Simulation summary

AlB$_3$P$_4$ (P-43m) / DFT (PBE) / harmonic mean of the directional hole effective masses: 0.296 m₀
In$_2$GaAlO$_6$ (P-6m2), +1.6% uniaxial deformation along [0001], cell otherwise fixed / DFT (PBE) (remark: doubtful) / harmonic mean of the directional hole effective masses: 2.027 m₀
fluorite CaF$_2$ / DFT (PBE) / harmonic mean of the directional hole effective masses: 2.027 m₀
Sr$_2$ScTaO$_6$ (P4/mmm), +5.4% [110]/[001] shear strain / DFT (PBE) (remark: doubtful) / harmonic mean of the directional hole effective masses: 1.501 m₀
Mg$_2$TiGeO$_6$ (R3), under an applied pressure of 10 GPa / DFT (PBE) / harmonic mean of the directional hole effective masses: 1.530 m₀
AuGaF4 (Cmmm) / DFT-LDA (remark: doubtful: the gap is so narrow that the bands may be inverted) / harmonic mean of the directional hole effective masses: 1.918 m₀
GaAl$_2$BN$_4$ (P3m1) / DFT (PBE) / harmonic mean of the directional hole effective masses: 0.658 m₀
SnC (P63mc), +1.5% uniaxial strain along [1-100] / WC / harmonic mean of the directional hole effective masses: 0.189 m₀ / elastic strain energy: 2.492 meV per atom / uniaxial stress σ (positive in tension): 3.239 GPa
InSbS$_3$ (C2/m) / TPSS / harmonic mean of the directional hole effective masses: 0.698 m₀
CsYCdN2 (P-4m2) / AM05 / harmonic mean of the directional hole effective masses: 1.689 m₀
Ba$_3$MgNb$_2$O$_9$ (P-3m1), -3.6% [0001] uniaxial strain / r2SCAN+rVV10 / harmonic mean of the directional hole effective masses: 1.343 m₀
ScLuAl$_2$S$_6$ (P2$_1$/c) / rVV10 / harmonic mean of the directional hole effective masses: 0.622 m₀
Li$_2$TeO$_3$ (Cc), -1% (100) biaxial strain / DFT (PBE) (remark: doubtful) / harmonic mean of the directional hole effective masses: 1.918 m₀
Na$_3$TaS$_4$ (I-43m) / LDA (VWN) / harmonic mean of the directional hole effective masses: 0.830 m₀
Ba$_2$ZrPbO$_6$ (Fm-3m), (111) biaxial strain, ε$_∥$ = +1.5%, ε$_⊥$ = 0 / DFT (PBE) / harmonic mean of the directional hole effective masses: 1.298 m₀
forsterite (Mg$_2$SiO$_4$), +1.6% [100] uniaxial strain / r2SCAN meta-GGA / harmonic mean of the directional hole effective masses: 2.221 m₀ / elastic strain energy: 1.293 meV per atom / uniaxial stress σ (positive in tension): 2.793 GPa